First-principles data

* Mo2RhCu [Pmmm], lattice parameters set to Mo2RhPt values: HISS computed band gap 0.00 eV